HISS run on Pb3 Se4 Sn1 (space group R-3m, rhombohedral), -2% biaxial strain in the (0001) plane finished: computed band gap = 0.17 eV
DFT (PBEsol) run on Hf2 Pd1 Pt3 (space group P4mm, tetragonal) finished: computed band gap = 0.00 eV
DFT (r2SCAN) run on Cd3 Mn2 Se1 Te4 (space group I-4m2, tetragonal) (remark: not the ground state) finished: computed band gap = 0.96 eV
hybrid DFT (HSE06) run on Fe1 Rb1 Se2 (space group I-4m2, tetragonal) (remark: not the ground state; doubtful: it relaxed to a cell whose proportions differ from the given one's by over 8%) finished: computed band gap = 0.83 eV